orthorhombic Al4Ca2CuPd(010) surface (Amm2), thickness t = 6.2 Å | DFT-HSE06 (remark: doubtful: it includes the strain energy of another functional's geometry) | E_surf 1.3 J/m^2
trigonal Mo2P4TaW(11-20) surface (P3m1), thickness t = 8.1 Å | optB88-vdW (remark: doubtful: it includes the strain energy of another functional's geometry) | E_surf 2.6 J/m^2
hexagonal CNTa2(11-20) surface (P-6m2), thickness t = 7.4 Å | DFT-r2SCAN | E_surf 3.0 J/m^2
orthorhombic RhTi7(010) surface (Immm), thickness t = 11.2 Å | DFT-r2SCAN | E_surf 2.0 J/m^2
monoclinic C4Ti2VW(010) surface (C2/m), thickness t = 7.5 Å | HSEsol (remark: doubtful: it includes the strain energy of another functional's geometry) | E_surf 3.6 J/m^2
tetragonal InMg2Rh3(110) surface (P4/mmm), thickness t = 4.4 Å | DFT-PBEsol | E_surf 1.6 J/m^2
tetragonal Ag2CdI4(101) surface (I-42m), thickness t = 17.0 Å | DFT-HSE06 | E_surf 0.1 J/m^2
hexagonal IrLuSn(10-10) surface (P-62m), thickness t = 19.3 Å | BEEF-vdW (remark: doubtful: it includes the strain energy of another functional's geometry) | E_surf 1.4 J/m^2
hexagonal MoN2Ta(11-20) surface (P-6m2), thickness t = 7.2 Å | BEEF-vdW (remark: doubtful: it includes the strain energy of another functional's geometry) | E_surf 2.6 J/m^2
tetragonal Ag7Cu3(110) surface (P4mm), thickness t = 8.0 Å | DFT-r2SCAN | E_surf 1.1 J/m^2
cubic Co3Rh(311) surface (Pm-3m), thickness t = 5.4 Å | DFT-PBEsol | E_surf 2.8 J/m^2
tetragonal Mo4Rh5Zn(101) surface (P4/mmm), thickness t = 8.1 Å | HISS (remark: doubtful: it includes the strain energy of another functional's geometry) | E_surf 3.0 J/m^2
trigonal Fe5Si(11-20) surface (P-3m1), thickness t = 3.9 Å | PBEsol+SOC | E_surf 2.7 J/m^2
tetragonal AlFe2Zn(100) surface (I-4m2), thickness t = 7.2 Å | DFT-PBEsol | E_surf 2.1 J/m^2
rhombohedral InScSe2(11-20) surface (R3m), thickness t = 7.6 Å | DFT-r2SCAN | E_surf 0.5 J/m^2
hexagonal Co4NiPd(11-20) surface (P-6m2), thickness t = 5.1 Å | PET-OMat-S (machine-learned potential) | E_surf 2.1 J/m^2